Simulation summary

OsRuN4 in Pmn21, superlattice with 2/2 periodicity | DFT-r2SCAN | formation enthalpy: 0.4 eV atom⁻¹
Cs2Tl2NiPdSe4 in Pmm2, 1 + 1 superlattice | DFT-HSE06 | formation enthalpy: -0.7 eV atom⁻¹
ordered Ta3Al0.5Ga0.5 in Amm2, superlattice with 1/1 periodicity | DFT-PBEsol | formation enthalpy: -0.1 eV atom⁻¹
BaCa2SnO in P4/mmm | MACE-MPA-0+D3(BJ) (machine-learned potential) | formation enthalpy: -1.6 eV atom⁻¹